Calculated properties

formula & symmetry & functional & remark & formation energy per atom [eV/atom] \\
\hline
MnPBr & Pca21, orthorhombic & PET-OMat-S (machine-learned potential) & not the ground state & -0.2 \\
LaYRu6Si4 & P6/mmm & GGA-PBEsol & - & -0.7 \\
Ga2Te2Se & Cc & GGA-PBE & - & -0.4 \\
Ag4CaCdN2I2 & I4/mmm, tetragonal & SCAN & doubtful: it includes the strain energy of another functional's geometry & 0.0 \\
ordered In0.5Ga0.5P0.5As0.5 & Pmn21, orthorhombic & SevenNet-l3i5+D3(BJ) (machine-learned potential) & - & -0.3 \\
ordered ZnS0.5Se0.5 & P3m1, trigonal & GGA-PBEsol & - & -0.7 \\
In5AlN4As2 & Cm & GGA-PBE & - & 0.0 \\
Pb3GeSe4 & I4/mmm, tetragonal & r²SCAN & doubtful: it includes the strain energy of another functional's geometry & -0.5 \\